compound & symmetry & case & theory & remark & result \\
\hline
Y6Bi5Te & C2/m & - & DFT (PBEsol) & without LO-TO splitting & highest Γ-point phonon frequency 166 1/cm \\
Sr2MgS3 & P-3m1 & (10-10) surface, 7.0 Å film & DFT (PBEsol) & - & ionisation energy 4.7 eV \\